Computed values

| Crystal | System | Functional | Remark | Result |
|---|---|---|---|---|
| diamond-cubic germanium | Rh_{Ge} center | HSE06 | an unsure finite-size correction; spin-orbit coupling matters here, and is left out; less sure for a partly filled d or f shell; a charge may not be stable; this method missed its lab check | (+1/0) defect level above the top of the valence band 0.09 eV; (+1/0) defect level below the bottom of the conduction band 0.67 eV |
| (NH2 + H)/AlN(10-10) (1 NH2 per top Al site, 1 H per top N site) | etch step *Al + *NH2 + HF(g) + HF(g) → *Al-F + HF(g) + NH3(g) (HF turning NH2 into NH3, with a second HF as the proton's relay), 0.93 nm² surface cell | HSE06-D3(BJ)//r2SCAN+rVV10 | - | calculated initial thin-slab band gap including surface states 4.91 eV; HOMO level of the slab before the etch step (E_vac = 0) -5.93 eV; slab LUMO energy vs. vacuum before the reaction step -1.01 eV; calculated thin-slab band gap including surface states after the reaction step and removal of any gaseous product 4.93 eV; highest occupied energy level of the slab relative to vacuum after the reaction step and removal of any gaseous product -6.23 eV; vacuum-aligned lowest unoccupied level of the product slab, free of gaseous products -1.30 eV |